Computed values

formula  space group  case  theory  remark  formation energy E_f [eV]
CdZn5S6  P3m1  neutral S vacancy (site 3 of 6), 36-atom cell, from the pure elements  SevenNet-l3i5 (machine-learned potential)  -  3.40
tetragonal WIrO4  I41md, tetragonal  V_Ir⁰ defect, 24-atom supercell, referenced to the pure elements  r²SCAN+SOC  doubtful: it includes the strain energy of another functional's geometry  -1.73
cubic FeIrMn2  Fm-3m, cubic  V_Ir⁰ defect, 32-atom supercell, referenced to the pure elements  PBE  -  2.30
Ta4N5  I4/m  neutral N interstitial, 36-atom cell, Ta-rich  r2SCAN  -  4.61
ReMoW2S8  -  S_W⁰ defect in a sheet, 36-atom supercell, referenced to the pure elements  r²SCAN+SOC  doubtful: it includes the strain energy of another functional's geometry  4.40
tetragonal HfSi4C5  I-4, tetragonal  C_i⁰ defect, 40-atom supercell, referenced to the pure elements  revTPSS  doubtful: it includes the strain energy of another functional's geometry  4.10
Hf3Ge2  P4/mbm  neutral Ge vacancy, 30-atom cell, Hf-rich  PBEsol  -  1.54
hexagonal TaMoS2Se2  P-6m2, hexagonal  V_S⁰ defect, 24-atom supercell, referenced to the pure elements  PET-MAD-S 1.6 (machine-learned potential)  doubtful: it includes the strain energy of another functional's geometry  3.41
monoclinic ordered Si0.5Ge2.5N4  Pm, monoclinic  V_N⁰ defect (site 5 of 8), 28-atom supercell, referenced to the pure elements  PBE  -  2.31
CuPt-ordered In0.5Ga0.5As  -  V_As⁰ defect (next to 1 Ga and 3 In), 28-atom supercell, referenced to the pure elements  PBEsol  -  2.06
monoclinic ordered W0.875Mo0.125  C2/m, monoclinic  H_i⁰ defect, Mo-rich limit, 32-atom supercell  r2SCAN  -  0.81
hexagonal ordered Hf0.75Zr0.25NbN2  P-6m2, hexagonal  Hf_Nb⁰ defect (site 2 of 2), 32-atom supercell, referenced to the pure elements  PBEsol  -  -1.07
CdHg2Zn2Te5  Imm2  neutral Hg interstitial, 30-atom cell, from the pure elements  LDA  doubtful: it includes the strain energy of another functional's geometry  1.36
SnHfNb2S8  P3m1  neutral S vacancy (site 2 of 8), 48-atom cell, from the pure elements  PBE+D3(BJ)  -  4.01
YRu2Si2  I4/mmm  neutral Si vacancy, 25-atom cell, from the pure elements  PBEsol  -  4.78
tetragonal IrPtAl2  P4/mmm, tetragonal  Al_Pt⁰ defect, 32-atom supercell, referenced to the pure elements  PBE  -  1.94
cubic barium zirconate  Pm-3m, cubic  V_Ba⁰ defect, 40-atom supercell, referenced to the pure elements  MACE-MPA-0 (machine-learned potential)  -  7.26
trigonal ordered In0.5Al0.5N  P3m1, trigonal  V_In⁰ defect (site 3 of 3), 36-atom supercell, referenced to the pure elements  PBE  -  5.47
tetragonal MgSn3O4  I4mm, tetragonal  Sn_Mg⁰ defect, 32-atom supercell, referenced to the pure elements  MACE-MPA-0+D3(BJ) (machine-learned potential)  -  1.76
ScInN2  R-3m  neutral Sc vacancy, 28-atom cell, from the pure elements  LDA  doubtful: it includes the strain energy of another functional's geometry  9.36
trigonal palladium silicide  P31m, trigonal  Pd_Si⁰ defect (site 1 of 2), Si-rich limit, 27-atom supercell  PBE  doubtful: it includes the strain energy of another functional's geometry  3.36
rhombohedral La2ScAlO6  R-3, rhombohedral  V_O⁰ defect, 30-atom supercell, referenced to the pure elements  SevenNet-0 (machine-learned potential)  -  6.68
trigonal MgZn5O6  P3m1, trigonal  Mg_Zn⁰ defect (site 5 of 5), 36-atom supercell, referenced to the pure elements  revPBE  doubtful: it includes the strain energy of another functional's geometry  -2.45
tetragonal Ba2TiTaO6  P4/mmm, tetragonal  V_O⁰ defect (next to 2 Ta), 30-atom supercell, referenced to the pure elements  MACE-MPA-0 (machine-learned potential)  -  6.73